Computed values

Q: What does vdW-DF-cx give for the (110) surface of TiPdNiGa [F-43m] (4.2 Å film)?
A: The work function is 4.44 eV.

Q: What does HSEsol+SOC give for wurtz-stannite Cu2HgSiSe4?
A: The theoretical widest gap near the Fermi level is 1.071 eV and the theoretical gap between filled and empty levels is 1.071 eV.

Q: What does HISS give for the (110) face of monoclinic TiGeO4 [No. 12] (10.5 Å film)?
A: The ionization energy is 9.44 eV.

Q: What does DFT-r2SCAN give for orthorhombic FePdNi2B2 [No. 42]?
A: The lattice constant a is 4.384 Å, the lattice constant b is 7.370 Å, the lattice constant c is 7.161 Å, the density is 8.649 g/cm³, the mean distance to the nearest neighbour is 2.172 Å and the mean distance from Fe to its 15 nearest neighbours is 2.549 Å.

Task: estimate the DFT-r2SCAN result for a Bi(Ga) center in NaCl-type gallium monotelluride (1 in 27) (remark: doubtful).
Answer: density of states within about 0.4 eV of the Fermi level 0.465 states/eV per atom

Task: estimate the DFT-HSE06 result for the (110) face of tetragonal Hf2MnIr [No. 123] (9.0 Å film) (remark: doubtful: it includes the strain energy of another functional's geometry).
Answer: surface energy 1.53 J/m²

Task: estimate the DFT-HSE06 result for the (010) face of monoclinic Al2Te3 (dialuminum tritelluride) [No. 9] (19.0 Å film).
Answer: mean distance to the nearest neighbour 2.578 Å, distance between the film's outermost nuclei 17.52 Å and shortest distance between two atoms 2.511 Å

Q: What does DFT-r2SCAN give for Zn4AlIn3N4O4 [P1]?
A: The electron effective mass is 0.14 electron masses.

Task: estimate the DFT-HSE06 result for Ti4CuGaN2 [P-6m2].
Answer: density of states within about 0.2 eV of the Fermi level 0.380 states/eV per atom

Q: What does AM05 give for monoclinic ordered Mg0.375Zn0.625O [No. 6]?
A: The formation energy is -1.96 eV per atom.

Q: What does rVV10 give for a neutral S(Te) center (next to 1 S, 3 Sb and 2 Te) in triclinic InSb3S2Te4 [No. 1] (30-atom cell)?
A: The mean outward shift of the defect site's first shell of neighbours is -0.099 Å and the largest shift of a host atom is 0.379 Å.

Task: estimate the DFT-HSE06 result for monoclinic Cu4CoSn2S7 [No. 5] (remark: not the ground state).
Answer: theoretical band gap 1.15 eV

Q: What does PET-OMat-S (machine-learned potential) give for orthorhombic Mg3Gd2Ni2 [No. 65]?
A: The volume is 22.1 Å³ per atom.

Q: What does rev-vdW-DF2 give for a Ni(Cu) center (8-fold site) in tetragonal Ag5Cu4 [No. 139] (25% Ni)?
A: The density of states within about 0.4 eV of the Fermi level is 0.415 states/eV per atom.

Task: estimate the DFT-r2SCAN result for the (110) face of cubic CrFeSi [No. 216] (5.6 Å film) (remark: doubtful).
Answer: largest spin moment on one atom 3.026 μB

Task: estimate the HSEsol+SOC result for the (10-10) face of hexagonal Na3Sr3Sb2Bi [No. 189] (21.3 Å film).
Answer: theoretical smallest direct gap 0.630 eV

Task: estimate the r²SCAN+rVV10 result for orthorhombic B4P3N [No. 44].
Answer: theoretical band gap 0.49 eV

Q: What does HSE12s give for the (010) face of orthorhombic BiInSe3 [No. 62] (8.2 Å film) (remark: doubtful: the step to a band edge, which was taken from another method's bands, may not hold here)?
A: The ionization energy is 6.44 eV.

Q: What does MS-PBEl give for Ta substituting for Zr (next to 8 In and 4 Zr) in Zr4AuIn3 [P4/mmm] (1 in 16) (remark: doubtful: it includes the strain energy of another functional's geometry)?
A: The substitution energy is 1.45 eV.

Task: estimate the DFT-PBEsol result for an As(S) center (next to 2 Ac, 1 La and 3 Rb) in monoclinic Rb2AcLaS4 [No. 10] (1 in 16).
Answer: net spin moment of the cell 1 μB and largest spin moment on one atom 0.544 μB

Task: estimate the DFT-r2SCAN result for a neutral N(i) center in tetragonal MnFe2PtNi12 [No. 139] (32-atom cell, from the pure elements).
Answer: formation energy 0.96 eV

Q: What does DFT (LDA) give for S substituting for O in Y6In2CO [Fm-3m] (1 in 4) (remark: doubtful: it includes the strain energy of another functional's geometry)?
A: The substitution energy is 3.68 eV.

Q: What does DFT-HSE06 give for scheelite gadolinium orthoniobate?
A: The magnetic moment is 1.17 μB per atom.

Task: estimate the MS0 result for a neutral Nb(Mo) center in tetragonal Nb2MoSi2 [No. 127] (30-atom cell, from the pure elements) (remark: doubtful: it includes the strain energy of another functional's geometry).
Answer: formation energy -0.52 eV